Computed values

Formula & Symmetry & Case & Method & Remark & Energy of formation [eV per atom] \\
\hline
FePt2Cu & P4/mmm & - & MACE-MPA-0 (machine-learned potential) & not the ground state & -0.2 \\
AuPd & No. 187 & - & DFT (r2SCAN) & - & 0.0 \\
ZnMgSi$_{2}$S$_{6}$ & No. 1 & 2 + 2 superlattice & DFT (PBEsol) & - & -0.8 \\
Ag$_{2}$K$_{4}$AsP & No. 12 & 2 + 2 superlattice & DFT (r2SCAN) & - & -0.5 \\
Pt$_{2}$SrBaAsP & No. 156 & 1 + 1 superlattice & PET-OMat-S (machine-learned potential) & - & -1.0 \\
LaThZn4 & Pmmm & 1 + 1 superlattice & r2SCAN+SOC & doubtful: it includes the strain energy of another functional's geometry & -0.3 \\
ZnHgSSe & No. 156 & - & DFT (r2SCAN) & - & -0.5 \\
InTlCs$_{2}$Cl$_{6}$ & No. 225 & 1 + 1 superlattice & PET-OMAD-S (machine-learned potential) & - & -1.5 \\
Ga$_{3}$As$_{2}$Bi & No. 119 & - & DFT (PBEsol) & - & -0.1 \\
GaAlBiSb & P3m1 & 2 + 2 superlattice & PET-OMat-S (machine-learned potential) & - & 0.0 \\
zircon-type BTaO$_{4}$ & - & - & DFT (PBEsol) & - & -2.8 \\
SnZrSe$_{4}$ & No. 10 & - & PBE+D3(BJ) & - & -0.8 \\